DFT results

| Crystal | Space group | Case | Theory | Remark | Energy relative to the Cmmm order [meV/atom] |
|---|---|---|---|---|---|
| orthorhombic Mo$_4$W$_4$Nb$_3$Ta$_3$ | Amm2 | Amm2-type order, 33% pairs of dissimilar atoms | SOGGA | doubtful: it includes the strain energy of another functional's geometry | -0.553 |
| orthorhombic Ca$_3$BaS$_4$ | Cmmm | ordered P$\bar{1}$ structure | vdW-DF3-opt2 | doubtful: it includes the strain energy of another functional's geometry | 0.121 |
| triclinic SnCdPb$_2$Te$_4$ | P$\bar{1}$ | - | r2SCAN | - | -7.087 |
| Y4BSeS2 | Imma | Imma order with 62% unlike pairs | r2SCAN+SOC | doubtful: it includes the strain energy of another functional's geometry | 99.91 |
| monoclinic IrMn$_2$O$_4$ | P2/m | - | LDA | doubtful: it includes the strain energy of another functional's geometry | 101.2 |
| orthorhombic Ca$_2$SiTe$_4$ | Imma | Imma-type order, 46% pairs of dissimilar atoms | MACE-MPA-0 (machine-learned potential) | - | 126.5 |